First-principles data

Formula, Symmetry, System, Method, Result
NbMoAl6, P4/mmm, -1.5% uniaxial strain along [001], HSEsol, "density of states within about 0.2 eV of the Fermi level 0.312 states/eV per atom; energy relative to the unstrained cell 3.349 meV/atom; uniaxial stress, positive in tension -4.595 GPa"
LiOsBr6, "R-3m, No. 166", pressure: 1 GPa, r2SCAN, density of states within about 0.2 eV of the Fermi level 1.027 states/eV per atom
IrCo3, "Imm2, No. 44", -, r2SCAN, density of states within about 0.2 eV of the Fermi level 0.820 states/eV per atom; mean Fermi velocity 3.329 10⁵ m/s; spin polarisation near the Fermi level -41.37 %; largest spin moment on one atom 1.857 μB
MnNiAl2, "P4/mmm, No. 123", -, SCAN, density of states within about 0.2 eV of the Fermi level 0.452 states/eV per atom; mean Fermi velocity 4.998 10⁵ m/s; spin polarisation near the Fermi level 7.62 %; largest spin moment on one atom 2.994 μB
Cu2RhCo4Ni, P4/mmm, -, vdW-DF-C09, density of states within about 0.2 eV of the Fermi level 1.343 states/eV per atom; spin polarisation near the Fermi level -67.24 %; largest spin moment on one atom 1.651 μB
MgYRh2Si2, P-3m1, -, r2SCAN, density of states within about 0.2 eV of the Fermi level 0.390 states/eV per atom; shear modulus (Hill average) 66.23 GPa; Young's modulus (Hill average) 168.4 GPa; elastic constant C11 244.5 GPa; elastic constant C12 94.78 GPa; elastic constant C13 65.73 GPa
CuW3, "Immm, No. 71", -, MS0, density of states within about 0.2 eV of the Fermi level 0.665 states/eV per atom; mean Fermi velocity 4.040 10⁵ m/s
Ti4Mn3Fe, P4/mmm, "+3% biaxial strain in the (100) plane, other dimensions held", r2SCAN, "density of states within about 0.2 eV of the Fermi level 1.043 states/eV per atom; mean in-plane stress, positive in tension 12.23 GPa"